wurtzite CoO(0001) with 5.7 bridging OH per nm² (a model of cobalt's native oxide) versus amorphous SiO2 with 4.1 OH per nm², initial uptake of MoCl5 after the inhibitor acetylacetone (enol) (100 Pa; a full layer wherever it stays), precursor at 10 Pa
functional: transition-state theory on HSE06-D3(BJ)//r2SCAN+rVV10 (no better than guessing on published processes)
remark: r2SCAN+rVV10 missed its lab check on sticking probabilities; first steps on ideal surfaces, not a film's selectivity; one patch of a glass that a learned potential made; the slab has a lower form; this approach missed its lab check on selectivity; uptake on SiO2 may be too low; uptake on oxidised Co may be too high
log10 of the uptake rate on oxidised Co over that on SiO2 (250 °C): 0.3
log10 of the uptake rate on oxidised Co over that on SiO2 (400 °C): 1.1
log10 of the uptake rate on oxidised Co over that on SiO2 (550 °C): 1.6